1. tetragonal BGaN₂ (P-4m2): HSE06+BSE RI at 589 nm (incl. excitons) 2.308
2. Mg2ZnCoF8 (P-1): r²SCAN+rVV10 (remark: doubtful: it includes the strain energy of another functional's geometry) ΔE_f -3.2 eV atom⁻¹
3. (001) orthorhombic GeHfMo surface (Pnma), 12.4 Å film: MACE-MPA-0 (machine-learned potential) surface energy σ 2.2 J m-2
4. MgCd3Te4 (Pmm2), I substituting for Te (next to 4 Cd), 25% I: r2SCAN meta-GGA lattice parameter a 4.697 Å, b lattice parameter 9.466 Å, c lattice constant 6.726 Å, avg. dopant–NN distance (4 neighbors) 3.102 Å, atomic volume change ΔΩ/Ω_0 7.180 %
5. (101) tetragonal InRu₂Y₃ surface (P4/mmm), 9.8 Å film: HSE06 hybrid DFT E_vac − E_F 3.6 eV
6. monoclinic C₂GePb₃Si₁₄ (Pm): DFT (PBEsol) E_mix (ref. Ge₂Si₇C and Pb₂Si₇C, both R3m) 22.13 meV/atom
7. orthorhombic MoS₈TiV₂ (Pmm2), vanadium-site Cd (Cd(V)) (site 2 of 2), 1 in 4: HSE06+D3(BJ) mean density of states in a window of roughly ±0.4 eV centred on E_F 0.182 states/eV per atom, spin polarisation of the electronic states near the Fermi level 49.57 %, total spin magnetic moment of the cell 5.543 μB, largest single-site spin moment (m_max) 1.045 μB
8. monoclinic CuIr₃ (C2/m), neutral C interstitial (Cᵢ), 36-atom cell: r2SCAN meta-GGA maximum host-atom displacement Δr_max 0.112 Å
9. ScPd9Ag2 (P4/mmm), neutral Sc-on-Pd antisite (site 3 of 4), 24-atom cell: r2SCAN meta-GGA mean density of states in a window of roughly ±0.4 eV centred on E_F 0.634 states/eV per atom
10. rhombohedral GaMn (R-3m): DFT (PBEsol) ΔE_f -0.1 eV atom⁻¹
11. rhombohedral GaPt₃Sc₄ (R-3m), Ga-site In (InGa), 1 in 4: HSE06 hybrid DFT ΔE_sub 0.5 eV
12. triclinic Ag₂BaSSe₂SnTe (P1): DFT (PBEsol) volume per atom 28 Å³ per atom
13. rhombohedral CaITeTl (R3m): rVV10 electron effective mass 0.94 m₀
14. Sc2Te3 (P-1), neutral Te vacancy (site 1 of 6), 40-atom cell: r²SCAN+D3(BJ) (remark: doubtful: the moment doesn't fit the electron count, so bands are partly filled on this k-mesh) total spin magnetic moment of the cell 1.784 μB, largest single-site spin moment (m_max) 0.197 μB
15. (001) orthorhombic FeNi₂ surface (Cmcm), 8.7 Å film: EAM (force field) surface energy σ 1.8 J m-2
16. Sc2Ru3Ni (R-3m), neutral O interstitial, 24-atom cell: DFT-LDA mean density of states in a window of roughly ±0.4 eV centred on E_F 0.882 states/eV per atom